Simulation summary

DFT (r2SCAN) predicts that hexagonal Ba₃In₂Ga₃ intermetallic (P6₃/mmc) has a formation enthalpy of -0.54 eV atom⁻¹.
hybrid DFT (HSE06) predicts that monoclinic BaFe₂Nb₂O₂₄P₆ (P2₁/c) has a computed bandgap of 4.03 eV.